| compound | space group | case | theory | remark | Hf-177 isotropic HFCC [MHz] | dipolar ¹⁷⁷Hf hyperfine coupling constant T (A∥ = a_iso + 2T) [MHz] |
|---|---|---|---|---|---|---|
| orthorhombic hafnium dioxide (HfO2) | Pca21 | zirconium replacing hafnium neighboring titanium replacing hafnium, charge -2, spin 1, about C1 symmetry, nucleus: Hf with 7 O at 2.06 to 2.28 Å, 3.51 Å from the atom with the most spin | r²SCAN on HSE06 geometries | hardly checked against measurements for such a metal; the electron may be partly the host's own; the isotropic part lacks core polarization | 2.57 | 0.13 |